| Formula | Space group | Case | Functional | Remark | Hole effective mass (harmonic mean over directions) [m_0] |
|---|---|---|---|---|---|
| C3H6N8 | P-1 | at 3 GPa | DFT (LDA) | - | 2.971 |
| AuNaCaGeS4 | C2 | - | DFT-PBEsol | - | 0.881 |
| ZnMgSSe | R3m | - | r2SCAN+SOC | - | 0.446 |
| PbMg2Cl6 | P-31m | +3% biaxial strain in the (0001) plane | DFT (LDA) | doubtful | 1.145 |
| BiSr2SbO4BrCl | Pm | at 4 GPa | DFT-PBEsol | - | 1.238 |
| Sn2HfS6 | C2/m | - | vdW-DF-cx | - | 0.670 |
| Sc3GaAl4N8 | Cm | - | DFT-PBEsol | doubtful | 3.742 |
| C4H6O2 | Fdd2 | - | r2SCAN+D3(BJ) | doubtful | 4.684 |